First-principles data

Sc5MgSi [Cmcm]; r²SCAN; density 2.88 g/cm³; energy above competing phases 63 meV/atom; cohesive energy 4.05 eV/atom; states at Fermi level 0.80 per eV per atom
orthorhombic zinc beryllium selenide (ZnBeSe2) [Pca21]; r²SCAN+rVV10; density 4.93 g/cm³; energy above competing phases 10 meV/atom; cohesive energy 3.62 eV/atom
La3Hf4N3 [P-3]; r²SCAN; density 8.96 g/cm³; energy above competing phases 165 meV/atom; cohesive energy 6.18 eV/atom; states at Fermi level 0.53 per eV per atom
tetragonal Y-In-Al compound Y4InAl3 [P4/mmm]; r²SCAN; density 4.74 g/cm³; energy above competing phases 58 meV/atom; cohesive energy 4.19 eV/atom; states at Fermi level 0.33 per eV per atom
tetragonal Fe-Cu compound FeCu [P4/mmm]; r²SCAN; density 8.40 g/cm³; energy above competing phases 130 meV/atom; cohesive energy 4.15 eV/atom; states at Fermi level 0.53 per eV per atom
orthorhombic Fe2OCl4 [Cmc21]; r²SCAN+U+rVV10; density 2.95 g/cm³; energy above competing phases 83 meV/atom
triclinic CrBF6 [P-1]; r²SCAN+U; density 3.02 g/cm³; energy above competing phases 15 meV/atom
monoclinic barium palladium aluminum oxide (BaPdAl2O5) [C2]; r²SCAN; density 4.71 g/cm³; energy above competing phases 97 meV/atom; cohesive energy 5.68 eV/atom
tetragonal V-Pd compound V4Pd21 [I4/m]; r²SCAN; density 11.03 g/cm³; energy above competing phases 19 meV/atom; cohesive energy 4.39 eV/atom; states at Fermi level 0.81 per eV per atom
monoclinic scandium rhodium oxide (ScRh3O6) [P21/c]; r²SCAN; density 6.88 g/cm³; energy above competing phases 25 meV/atom; cohesive energy 5.35 eV/atom
monoclinic silver indium aluminum oxide (Ag2InAlO4) [C2/m]; r²SCAN; density 6.82 g/cm³; energy above competing phases 57 meV/atom; cohesive energy 4.54 eV/atom
VP [I41md]; r²SCAN+rVV10; density 5.20 g/cm³; cohesive energy 5.15 eV/atom; states at Fermi level 0.126 per eV per atom [measured: VP (P63/mmc): density 5 g/cm³ (specific gravity)]
orthorhombic Ti-W-Ni compound TiW2Ni [Pmmm]; r²SCAN; density 13.42 g/cm³; energy above competing phases 222 meV/atom; cohesive energy 6.32 eV/atom; states at Fermi level 0.64 per eV per atom
tetragonal KBaLaTi2ReO9 [P4mm]; r²SCAN+U; density 6.64 g/cm³; energy above competing phases 19 meV/atom; states at Fermi level 0.08 per eV per atom
orthorhombic Cr-Ni-Ir compound CrNi2Ir [Pmma]; r²SCAN; density 12.46 g/cm³; energy above competing phases 71 meV/atom; cohesive energy 5.03 eV/atom; states at Fermi level 1.03 per eV per atom
orthorhombic barium hafnium tungsten oxide (BaHfWO6) [Pna21]; r²SCAN; density 7.75 g/cm³; energy above competing phases 68 meV/atom; cohesive energy 6.83 eV/atom
InAlSe2 [C2/c]; r²SCAN+rVV10; density 4.76 g/cm³; energy above competing phases 43 meV/atom; cohesive energy 3.74 eV/atom
orthorhombic chromium niobium oxide (Cr2NbO6) [Fdd2]; r²SCAN+U; density 5.19 g/cm³; energy above competing phases 19 meV/atom
tetragonal V-Ru-Ag compound V2RuAg [P4/nmm]; r²SCAN; density 8.77 g/cm³; energy above competing phases 190 meV/atom; cohesive energy 4.72 eV/atom; states at Fermi level 0.58 per eV per atom
monoclinic Zn2HfGeO6 [P21/c]; r²SCAN+rVV10; density 6.61 g/cm³; energy above competing phases 59 meV/atom; cohesive energy 5.49 eV/atom
3R-CuInO2; r²SCAN; density 6.39 g/cm³; cohesive energy 4.32 eV/atom
triclinic MgSiO3 [P-1]; r²SCAN; density 3.53 g/cm³; cohesive energy 5.92 eV/atom [measured: MgSiO3 (enstatite, Pbca): density 3190 kg/m³]
Sr4SnTe5 [I4]; r²SCAN+rVV10; density 5.06 g/cm³; cohesive energy 4.04 eV/atom
monoclinic Ba5CuC2O2 [Pm]; r²SCAN; density 4.64 g/cm³; energy above competing phases 49 meV/atom; cohesive energy 4.61 eV/atom; states at Fermi level 0.18 per eV per atom